compound  symmetry  method  energy above the convex hull of competing phases [meV per atom]
cesium vanadium oxide (Cs2V4O9)  I-42d, No. 122  r2SCAN+U  -15